Simulation summary

* SrBi2SnO6 (R3), neutral point defect V_Bi (site 1 of 2), 30-site supercell: r2SCAN computed widest band gap in the vicinity of the Fermi level 1.663 eV, computed gap between the highest occupied and lowest unoccupied levels 0.000 eV
* double perovskite Ca2CoTeO6, point defect In_Ca, substituted fraction x = 1/8: HSE06 (remark: doubtful: the moment doesn't fit the electron count, so bands are partly filled on this k-mesh) computed widest band gap in the vicinity of the Fermi level 2.504 eV, computed gap between the highest occupied and lowest unoccupied levels 0.000 eV, total magnetization of the cell 11.25 Bohr magnetons, maximum site-projected spin moment 2.681 Bohr magnetons
* rhombohedral perovskite KNbO3: ωB97X computed widest band gap in the vicinity of the Fermi level 8.671 eV, computed gap between the highest occupied and lowest unoccupied levels 8.671 eV
* TeSe2, point defect Po_Te in a sheet, substituted fraction x = 1/12: HSE06 (remark: doubtful: the cells may differ in a second way, such as a distortion that only some of them made, so their differences needn't come from the stated change) computed widest band gap in the vicinity of the Fermi level 1.997 eV, computed gap between the highest occupied and lowest unoccupied levels 1.997 eV
* benitoite-type BaSi4O9, point defect Li_Si (6-fold site), substituted fraction x = 1/8: HSE06 computed widest band gap in the vicinity of the Fermi level 4.904 eV, computed gap between the highest occupied and lowest unoccupied levels 0.000 eV, total magnetization of the cell 3 Bohr magnetons, maximum site-projected spin moment 0.349 Bohr magnetons
* ZnAl2Te4 (P-42m), Ni substituting for Al, 1 in 8: DD-r2SCANH (remark: doubtful: the moment doesn't fit the electron count, so bands are partly filled on this k-mesh) computed widest band gap in the vicinity of the Fermi level 0.915 eV, computed gap between the highest occupied and lowest unoccupied levels 0.000 eV, total magnetization of the cell 1.25 Bohr magnetons, maximum site-projected spin moment 1.236 Bohr magnetons
* CaSiN2 (Pna2_1), point defect O_N (site 1 of 2), substituted fraction x = 1/16: PBEsol computed widest band gap in the vicinity of the Fermi level 3.178 eV, computed gap between the highest occupied and lowest unoccupied levels 0.000 eV [measured: undoped CaSiN2 (orthorhombic, Pbca): optical gap 4.16 eV (approximate value, diffuse reflection spectrum)]
* Cs2BaThS4 (P2/m), As substituting for S (next to 1 Th), 25% As: HSE06 (remark: doubtful) computed widest band gap in the vicinity of the Fermi level 1.101 eV, total magnetization of the cell 0.333 Bohr magnetons, maximum site-projected spin moment 0.120 Bohr magnetons
* K2AcBiSe4 (P2/m), neutral point defect V_Bi, 32-site supercell: HSE06 (remark: doubtful: the run may have ended in a false, metastable or unconverged electronic or spin state) computed widest band gap in the vicinity of the Fermi level 2.476 eV
* ScInAl6N8 (C2/m), neutral point defect In_Al (site 2 of 3), 32-site supercell: PBEsol computed widest band gap in the vicinity of the Fermi level 2.053 eV, computed gap between the highest occupied and lowest unoccupied levels 2.053 eV
* BeCdO2 (I-42d): PBE0 computed widest band gap in the vicinity of the Fermi level 3.662 eV, computed gap between the highest occupied and lowest unoccupied levels 3.662 eV
* Al3BN2P2 (P-4m2): DD-r2SCANH computed widest band gap in the vicinity of the Fermi level 1.389 eV, computed gap between the highest occupied and lowest unoccupied levels 1.389 eV